{"compound": "Ta2O5", "space_group": "I4/mmm", "method": "MACE-MPA-0 (machine-learned potential)", "E − E(Cm) [meV per atom]": 52.91}
{"compound": "orthorhombic LaYO3", "system": "started as Pna21", "method": "LAK", "remark": "doubtful: it includes the strain energy of another functional's geometry", "E − E(Cm) [meV per atom]": -37.31}
{"compound": "CuAu-ordered GaAlN2", "space_group": "P-4m2", "method": "PBE", "E − E(Cm) [meV per atom]": 9.00}
{"compound": "Pb2ZrHfO6", "space_group": "P4mm", "method": "r2SCAN", "remark": "doubtful: it includes the strain energy of another functional's geometry", "E − E(Cm) [meV per atom]": 10.79}
{"compound": "Zn2SSe", "space_group": "R3m", "method": "TPSS", "remark": "doubtful: it includes the strain energy of another functional's geometry", "E − E(Cm) [meV per atom]": 4.80}
{"compound": "SiGe", "space_group": "P63/mmc", "method": "r2SCAN", "remark": "doubtful: it includes the strain energy of another functional's geometry", "E − E(Cm) [meV per atom]": 460.2}
{"compound": "MgZnO2", "space_group": "R-3m", "method": "LDA", "E − E(Cm) [meV per atom]": -8.25}
{"compound": "VNbO4", "space_group": "I-4m2", "method": "r2SCAN", "remark": "doubtful: it includes the strain energy of another functional's geometry", "E − E(Cm) [meV per atom]": 9.63}
{"compound": "CuZr", "space_group": "R-3m", "method": "PET-OMat-S (machine-learned potential)", "E − E(Cm) [meV per atom]": 284.4}
{"compound": "MgCdTe2", "space_group": "P-4m2", "method": "PBEsol", "E − E(Cm) [meV per atom]": -1.53}
{"compound": "ZnAl", "space_group": "R-3m", "method": "LDA", "remark": "doubtful: it includes the strain energy of another functional's geometry", "E − E(Cm) [meV per atom]": -1.61}
{"compound": "Cd4SeTe3", "space_group": "Pmm2", "method": "Stillinger-Weber (force field)", "E − E(Cm) [meV per atom]": -3.54}